Calculations on MoTcF7 (space group C2, no. 5) with r²SCAN+U yield a formation enthalpy of -2.52 eV per atom.
Calculations on Li7V2O2Cl9 (space group P-1, no. 2) with r²SCAN+U+rVV10 yield a formation enthalpy of -1.99 eV per atom.
Calculations on CsCdP (space group P4/nmm, no. 129) with r²SCAN+rVV10 yield a formation enthalpy of -0.49 eV per atom.
Calculations on Heusler Pd2MnSb (space group Fm-3m, no. 225) with GGA-PBE yield a formation enthalpy of -0.29 eV per atom.
With r²SCAN+rVV10, we obtain for Ag2GeTe3 (space group Cc, no. 9) a formation enthalpy of -0.05 eV per atom.
Calculations on RbMn2AlO6 (space group C2/m, no. 12) with r²SCAN+rVV10 yield a formation enthalpy of -2.44 eV per atom.
With HSE, we obtain for Mg2NbN3 (space group Cmc21) a formation enthalpy of -1.06 eV per atom.
Calculations on V3NiB3 (space group Cmcm) with r²SCAN yield a formation enthalpy of -0.77 eV per atom.